monoclinic zirconium dioxide (P2₁/c, #14), N interstitial defect, net magnetization 1 μB (q = 0), 0 μB (q = -1), metastable geometry for q = 0 by r²SCAN (remark: one charge is never the lowest (negative U); this method missed its lab check) -> acceptor level (0/-1) above Ev 1.78 eV, acceptor level (0/-1) below Ec 2.38 eV